Calculations on PdNiSi4 (R-3m, rhombohedral) (at 2.5 GPa) with GGA-PBE yield a density of states within about 0.2 eV of the Fermi level of 0.340 states/eV per atom.

With DFT-LDA, we obtain for MnFe (Pm-3m, cubic) (+1.5% uniaxial strain along [111]) a net magnetic moment of 1.48 μB per atom.

Calculations on TiRu3O8 (C2/m, monoclinic) with DFT-LDA yield a formation energy of -1.86 eV per atom.

With Stillinger-Weber (force field), we obtain for Zn2HgSeTe2 (I-4m2) a lowest optical phonon at the zone centre (negative if imaginary) of 58.97 cm⁻¹.

Calculations on WNbS2Se2 (P3m1, trigonal) with optB88-vdW yield a formation energy of -0.94 eV per atom.

Calculations on HgSn2ZnO4 (P4mm, tetragonal) with DFT-LDA yield a density of states within about 0.2 eV of the Fermi level of 0.088 states/eV per atom.

With GGA-PBEsol, we obtain for Mg2GeSiP4 (I-4, tetragonal) (at 10 GPa) a volume of 18.2 Å³ per atom.

Calculations on Fe2Co3PtNi6 (Pm) with EAM (force field) yield a shear modulus (Hill average) of 65.76 GPa, a Young's modulus (Hill average) of 175.6 GPa, a Poisson's ratio (Hill average) of 0.335, a longitudinal speed of sound in a polycrystal of 5.063 km/s, a transverse speed of sound in a polycrystal of 2.522 km/s and an elastic Debye temperature of 376.7 K.

Calculations on Sr8Sb4OH2 (I4/mmm) with vdW-DF yield a mean electron effective mass of 0.73 electron masses.

Calculations on AuCu3Sn4 (C2/m, monoclinic) (-0.75% biaxial strain in the (001) plane) with GGA-PBEsol yield a theoretical band gap of 0.00 eV.

With PET-OMat-S (machine-learned potential), we obtain for KCuWN2 (P-4m2, tetragonal) a lowest optical phonon at the zone centre (negative if imaginary) of 45.61 cm⁻¹.

Calculations on CuScAsCl (R3m, rhombohedral) with PBE+D3(BJ) yield a formation energy of -0.67 eV per atom.